Q: What does SevenNet-l3i5 (machine-learned potential) give for MgYPdCu (#216)?
A: The enthalpy of formation is -0.52 eV/atom.

Task: estimate the r²SCAN result for LiSe₂ (#14) (remark: without LO-TO splitting).
Answer: maximum zone-center phonon frequency (no LO-TO splitting) 355 cm⁻¹

Task: estimate the r²SCAN result for InAl₇N₅AsP₂ (#6) (+1% uniaxial deformation along [010]).
Answer: cell volume per atom 14.6 Å³ per atom

Task: estimate the GGA-PBEsol result for Al₄NSb₃ (#121).
Answer: cell volume per atom 22.7 Å³ per atom

Task: estimate the PET-MAD-S 1.6 (machine-learned potential) result for Tl₂NaIrF₆ (#225).
Answer: lowest zone-center optical phonon frequency (negative if imaginary) 48.18 cm⁻¹

Task: estimate the r²SCAN result for LaMnFeSn2 (I-4m2) (remark: not the ground state).
Answer: total magnetic moment per atom 1.33 Bohr magnetons per atom

Q: What does PET-OMat-S (machine-learned potential) give for ordered In₀.₆Al₀.₄P₀.₈Sb₀.₂ (#160)?
A: The elastic stiffness coefficient c44 is 23.91 GPa, the Hill-averaged Poisson ratio is 0.298, the empirically estimated Vickers hardness is 4.086 GPa, the aggregate compressional wave velocity VP is 4.754 km s⁻¹, the transverse acoustic velocity vT in polycrystalline form is 2.549 km s⁻¹ and the θD from elastic constants is 287.3 K.

Task: estimate the GGA-PBEsol result for Lu₃AlN (#221).
Answer: electronic density of states near the Fermi level (within about 0.2 eV) 0.365 states/eV per atom, Hill-averaged shear modulus GH 80.92 GPa, VRH Young's modulus 193.5 GPa, elastic stiffness coefficient c11 228.5 GPa, elastic stiffness coefficient c12 44.70 GPa and elastic stiffness coefficient c44 74.33 GPa

Q: What does MN15-L give for Sc₂CrN₃ (#139) (at the lattice parameters of Sc₂TiN₃)?
A: The electronic density of states near the Fermi level (within about 0.2 eV) is 0.105 states/eV per atom, the spin polarization P close to the Fermi level is 100 % and the largest atomic spin magnetic moment is 3.153 μ_B.

Task: estimate the PET-OMAD-S (machine-learned potential) result for Sc₂IrCu (#225).
Answer: Hill-averaged shear modulus GH 48.19 GPa, VRH Young's modulus 128.6 GPa, elastic stiffness coefficient c11 170.2 GPa, elastic stiffness coefficient c12 108.7 GPa, elastic stiffness coefficient c44 65.12 GPa and Hill-averaged Poisson ratio 0.334

Q: What does MACE-MPA-0 (machine-learned potential) give for AgCu2AsTe4 (Pmn21)?
A: The enthalpy of formation is -0.05 eV/atom.

Q: What does GGA-PBEsol give for YZnIn₅ (#123)?
A: The enthalpy of formation is -0.21 eV/atom.